Task: estimate the PBE+rVV10L result for Ge2CO6 [C2] (remark: doubtful: it includes the strain energy of another functional's geometry).
Answer: formation energy per atom -1.36 eV atom⁻¹

Q: What does PBE+D3(BJ) give for Pb2CGe [P63mc]?
A: The formation energy per atom is 1.05 eV atom⁻¹.

Task: estimate the PET-OMat-S (machine-learned potential) result for trigonal Ge7Si [No. 156].
Answer: formation energy per atom 0.01 eV atom⁻¹

Q: What does SevenNet-0 (machine-learned potential) give for AlZrTaC3 [C2/c]?
A: The formation energy per atom is -0.43 eV atom⁻¹.

Q: What does GGA-PBEsol give for B20 manganese monogermanide?
A: The formation energy per atom is -0.19 eV atom⁻¹.

Q: What does PBEsol+D3(BJ) give for rhombohedral magnesium germanium nitride (MgGeN2) [No. 160]?
A: The formation energy per atom is -0.65 eV atom⁻¹.

Task: estimate the MACE-MPA-0 (machine-learned potential) result for rhombohedral In2CN [No. 166].
Answer: formation energy per atom 0.90 eV atom⁻¹

Task: estimate the GGA-PBE result for In5GaN6 [Cm].
Answer: formation energy per atom -0.12 eV atom⁻¹

Task: estimate the GGA-PBEsol result for Ge2Ga2Te5 [P-3m1] (remark: doubtful: it includes the strain energy of another functional's geometry).
Answer: formation energy per atom -0.24 eV atom⁻¹

Task: estimate the MACE-MPA-0 (machine-learned potential) result for BPO4 [C2].
Answer: formation energy per atom -2.24 eV atom⁻¹

Task: estimate the GGA-PBEsol result for tetragonal BaAgNiP2 [No. 119].
Answer: formation energy per atom -0.49 eV atom⁻¹

Task: estimate the PET-OMat-S (machine-learned potential) result for hexagonal divanadium nitride.
Answer: formation energy per atom -1.01 eV atom⁻¹
Experiment gives V2N (P-31m) a formation enthalpy of -264.5 kJ/mol (298 K).